DFT results

| crystal | symmetry | case | theory | remark | result |
|---|---|---|---|---|---|
| RbK2P | Fm-3m | - | DFT-HSE06 | - | volume 32.4 Å³ per atom |
| Yb7Au3 | P63mc | Y substituting for Yb (site 1 of 3), 1 in 28 | DFT-r2SCAN | - | lattice constant a 10.13 Å; lattice constant c 6.396 Å; mean distance from the doped site to its 3 nearest neighbours 2.921 Å; change in volume per atom 0.074 % |
| CsMg4P2As | P4/mmm | Te substituting for As, 1 in 4 | DFT-HSE06 | doubtful: it includes the strain energy of another functional's geometry | substitution energy 1.20 eV |
| Zr2Cu2GeSiP2 | P-4m2 | neutral P-on-Ge antisite, 32-atom cell, from the pure elements | DFT-r2SCAN | doubtful | defect formation energy -0.52 eV |
| Mg$_{6}$La$_{2}$Ge$_{3}$ (magnesium lanthanum germanide) | No. 189 | (10$\bar{1}$0) surface, 21.3 Å thick film | DFT-HSE06 | - | density of states within about 0.2 eV of the Fermi level 0.224 states/eV per atom |
| Au-Cu-Ga compound Au$_{4}$CuGa | No. 65 | - | DFT-HSE06 | - | density of states within about 0.2 eV of the Fermi level 0.243 states/eV per atom |
| NaO | Immm | (010) surface, 9.7 Å film | r2SCAN+rVV10 | - | ionization potential 4.02 eV |
| Ni$_{7}$Ge (nickel germanide) | No. 225 | - | PBEsol+DMFT | - | largest lasting moment of a d shell in the paramagnet 0.287 μB; largest instantaneous moment of a d shell 1.046 μB |
| Sn6Se5 | C2/m | - | DFT-r2SCAN | - | density 6.078 g/cm³; mean distance to the nearest neighbour 2.832 Å; lattice constant a 7.098 Å; lattice constant b 13.20 Å; lattice constant c 7.016 Å; β of the conventional cell 113.0 ° |
| Ti-Ir-Ga compound Ti$_{5}$IrGa$_{2}$ | No. 139 | (100) surface, 6.8 Å thick film | DFT-PBEsol | - | work function 4.57 eV |
| V-W-Cr compound V$_{2}$WCr$_{3}$ | No. 65 | (100) surface, 6.2 Å thick film | rMS-RPBEl | - | work function 4.70 eV |
| LiZnCl$_{3}$ (lithium zinc chloride) | No. 12 | ultrathin sheet, 2L | r2SCAN+D3(BJ) | - | electron affinity 2.94 eV |